crystal, theory, VBM of BaGeF₆ relative to Zr₃GeO₈ [eV], CBM of BaGeF₆ relative to Zr₃GeO₈ [eV]
BaGeF₆(10-10) [R-3m]/Zr₃GeO₈(001) [I-42m] heterointerface, r2SCAN+rVV10 with HSE06 band edges, -2.52, 0.32